DFT results

With ωB97M(2) with measured sublimation enthalpies, we obtain for the reaction CoCp2(g) + 10 O2(g) → Co(s) + 10 CO2(g) + 5 H2(g) (remark: the same calculation in ωB97M-V missed its lab check) a reaction enthalpy at 298 K of -41.93 eV.
With r²SCAN+rVV10, we obtain for (CH3)3SiCl* on an otherwise adsorbate-free Nb(110) facet (adsorbed as the whole molecule, 0.81 per square nanometre) (remark: at best metastable, as a reacted form is lower in r2SCAN+rVV10) a shortest bond from adsorbate Cl to surface Nb of 2.71 Å, a largest change in Si-Cl bond length on adsorption of 0.146 Å and a largest change in Si-C bond length on adsorption of -0.016 Å.
With r²SCAN ΔSCF on HSE06 geometries, we obtain for a Si atom (bonded to 4 O at 1.57 to 1.79 Å; 2.8 Å from the defect's centre; 5.0 Å into the amorphous SiO2 from the interface at the C face (000-1) of 4H-SiC) at an O vacancy (charge +2; 2.3 Å into the amorphous SiO2 from the interface at the C face (000-1) of 4H-SiC) in a stack of nitrided SiO2 on the polar faces of 4H-SiC (remark: atoms' shifts narrowly missed their lab check; one small model of the interface; the frozen core made Si's shifts 12% too large in test molecules; includes this model's interface dipole; not converged with the cell's size) a core-level Si 2p binding-energy shift (relative to the mean line inside the 4H-SiC without the defect) of 4.61 eV.
With RPBE, we obtain for diffusion of the interstitial H along the coincidence interface of RuAl(110) with O-terminated α-quartz SiO2(0001) (matched at 10:6 surface cells, rotated by 0°, SiO2 strained by 1.1% and -1%) (remark: the same calculation in r2SCAN missed its lab check; an idealized interface; some host atoms leave their sites in the lowest form; not relaxed in its magnetic state; the interface was relaxed in a higher electronic state) a migration barrier (along [001]) of 1.07 eV, a migration barrier (along [1-10]) of 0.92 eV, a migration barrier in the easiest direction minus the bulk's of 0.73 eV and a migration barrier in the easiest direction minus the bulk's, plus the segregation energy of -0.32 eV.